compound	symmetry	theory	result
YPdPtAg intermetallic	Pmmm	r²SCAN	interband imaginary permittivity ε″ at 0.5 eV 19; interband imaginary permittivity ε″ at 0.75 eV 30; interband imaginary permittivity ε″ at 1 eV 36; interband imaginary permittivity ε″ at 1.25 eV 34; interband imaginary permittivity ε″ at 1.5 eV 27; interband imaginary permittivity ε″ at 2 eV 25
tetragonal manganese nickel gold nitride (MnNi2AuN)	P4/mmm, tetragonal	r²SCAN	interband imaginary permittivity ε″ at 0.5 eV 39; interband imaginary permittivity ε″ at 0.75 eV 30; interband imaginary permittivity ε″ at 1 eV 28; interband imaginary permittivity ε″ at 1.25 eV 24; interband imaginary permittivity ε″ at 1.5 eV 22; interband imaginary permittivity ε″ at 2 eV 18
MnFeZn	I4mm	r²SCAN	interband imaginary permittivity ε″ at 0.5 eV 69; interband imaginary permittivity ε″ at 0.75 eV 38; interband imaginary permittivity ε″ at 1 eV 26; interband imaginary permittivity ε″ at 1.25 eV 23; interband imaginary permittivity ε″ at 1.5 eV 19; interband imaginary permittivity ε″ at 2 eV 15
LaY<sub>5</sub>Te<sub>6</sub> (lanthanum yttrium telluride)	C2/m	r2SCAN+rVV10	interband imaginary permittivity ε″ at 3 eV 1.7; interband imaginary permittivity ε″ at 5 eV 9.1
Y<sub>8</sub>Ge<sub>5</sub>P	I-4	r²SCAN	interband imaginary permittivity ε″ at 3 eV 10; interband imaginary permittivity ε″ at 5 eV 8.8
Ta<sub>2</sub>Se<sub>3</sub> (tantalum selenide)	C2/m	r2SCAN+rVV10	interband imaginary permittivity ε″ at 0.5 eV 17; interband imaginary permittivity ε″ at 0.75 eV 20; interband imaginary permittivity ε″ at 1 eV 18; interband imaginary permittivity ε″ at 1.25 eV 10; interband imaginary permittivity ε″ at 1.5 eV 9.7; interband imaginary permittivity ε″ at 2 eV 8.7
Sc<sub>2</sub>MgZn<sub>2</sub> intermetallic	P4/mbm	r²SCAN	interband imaginary permittivity ε″ at 3 eV 6.1; interband imaginary permittivity ε″ at 5 eV 10
YFeGe (yttrium iron germanide)	I4/mmm	r²SCAN	interband imaginary permittivity ε″ at 3 eV 11; interband imaginary permittivity ε″ at 5 eV 8.5
Mg<sub>3</sub>Cu<sub>2</sub> intermetallic	P4/mbm	r²SCAN	interband imaginary permittivity ε″ at 3 eV 4.0; interband imaginary permittivity ε″ at 5 eV 2.3
LaAg<sub>6</sub>Zn<sub>2</sub> intermetallic	P4/mmm	r²SCAN	interband imaginary permittivity ε″ at 0.5 eV 104; interband imaginary permittivity ε″ at 0.75 eV 94; interband imaginary permittivity ε″ at 1 eV 57; interband imaginary permittivity ε″ at 1.25 eV 40; interband imaginary permittivity ε″ at 1.5 eV 21; interband imaginary permittivity ε″ at 2 eV 10
MgCuAl<sub>3</sub> intermetallic	P2<sub>1</sub>/m	r²SCAN	interband imaginary permittivity ε″ at 0.5 eV 122; interband imaginary permittivity ε″ at 0.75 eV 140; interband imaginary permittivity ε″ at 1 eV 98; interband imaginary permittivity ε″ at 1.25 eV 60; interband imaginary permittivity ε″ at 1.5 eV 45; interband imaginary permittivity ε″ at 2 eV 27
HfZrBiSb	P-6m2	r2SCAN+rVV10	interband imaginary permittivity ε″ at 0.5 eV 48; interband imaginary permittivity ε″ at 0.75 eV 39; interband imaginary permittivity ε″ at 1 eV 33; interband imaginary permittivity ε″ at 1.25 eV 25; interband imaginary permittivity ε″ at 1.5 eV 25; interband imaginary permittivity ε″ at 2 eV 15